gaseous TaF2, name: tantalum difluoride by binary-encounter-Bethe (BEB) theory on Hartree-Fock orbitals with an ωB97M-V threshold (remark: not checked against measurements; a ground state's spin is unsure) => total electron-impact ionization cross section at 10 eV 0.359 Å², total electron-impact ionization cross section at 12 eV 0.919 Å², total electron-impact ionization cross section at 15 eV 1.62 Å²
gaseous FeI(CO)4, name: tetracarbonyliodoiron by binary-encounter-Bethe (BEB) theory on Hartree-Fock orbitals with an ωB97M-V threshold (remark: not checked against measurements) => total electron-impact ionization cross section at 10 eV 0.385 Å²